tetragonal NbLaO4 was studied in PET-MAD-S 1.6 (machine-learned potential), where its lowest zone-center optical phonon frequency (negative if imaginary) equals 78.39 cm-1. Within DFT (PBE), cubic Be4Se3S [P-43m] ((111) plane strained biaxially by -3%, remaining dimensions unchanged) is found to have a lowest zone-center optical phonon frequency (negative if imaginary) of 140.8 cm-1 and a ⟨ε∞⟩ of 5.934. orthorhombic WTi [Cmmm] (uniaxial [010] strain of +3%) was studied in PET-MAD-S 1.6 (machine-learned potential), where its lowest zone-center optical phonon frequency (negative if imaginary) equals 151.7 cm-1. tetragonal TaAs [I41md] ((001) biaxial strain, ε = -0.5%) was studied in DFT (PBEsol), where its lowest zone-center optical phonon frequency (negative if imaginary) equals 122.7 cm-1. Within DFT (PBEsol), a freestanding sheet of MoWS4 is found to have a lowest zone-center optical phonon frequency (negative if imaginary) of 144.9 cm-1. Within rigid-ion Morse (force field), trigonal ZnMgO2 [P3m1] ((0001) biaxial strain, ε = +1%) is found to have a lowest zone-center optical phonon frequency (negative if imaginary) of 144.6 cm-1. Fe2P-type BaCl2 (uniaxial [0001] strain of -1%) was studied in DFT (PBEsol), where its lowest zone-center optical phonon frequency (negative if imaginary) equals 46.05 cm-1 and its ⟨ε∞⟩ equals 3.403. Within DFT-LDA, beta-Li3N [P63/mmc] (+2.25% biaxial strain in the (10-10) plane, other dimensions held) is found to have a lowest zone-center optical phonon frequency (negative if imaginary) of 224.5 cm-1, a ⟨ε∞⟩ of 5.410 and an isotropically averaged refractive index n(λ → ∞) of 2.326. Measurements on unstrained Li3N (P6/mmm) find a refractive index of 2.12 (at 589 nm, only one index listed).